r2SCAN+rVV10 with HSE06's edges run on beta-MoGe₂ [I4/mmm] finished: Schottky barrier for electrons against GaN(10−10) by r2SCAN+rVV10 with HSE06's edges = 1.23 eV, Schottky barrier for holes against GaN(10−10) by r2SCAN+rVV10 with HSE06's edges = 2.01 eV